Simulation summary

- Cu3SiO4 (Cccm): r2SCAN+U largest atomic magnetic moment 0.68 Bohr magnetons, volume magnetization μ0M 0.00 T, ferromagnetic stabilization energy relative to the lowest competing magnetic order -17 meV per magnetic atom
- CuGd3O6 (P-1), temperature: 300: r2SCAN+U (remark: without scattering by spins) phonon thermal conductivity κph in the direction where it is highest, from the Boltzmann equation with r2SCAN+U at room temperature 4.01 W/mK, κl,avg (300 K, isotopically pure, BTE, r²SCAN+U) 3.68 W/mK, lattice thermal conductivity along the a axis at room temperature from the Boltzmann transport equation with r2SCAN+U 4.01 W/mK, b-axis κL at room temperature from the phonon BTE with r2SCAN+U 3.99 W/mK, r²SCAN+U Boltzmann transport lattice thermal conductivity κ_lat along [001] at room temperature 3.08 W/mK
- In4HgAs4Se (R3m): hybrid DFT (HSE06) total magnetic moment per atom 0.0 μ_B/atom
- Ag3Pd6Sb (P21/m): DFT (r2SCAN) G 39 GPa, E-modulus 106 GPa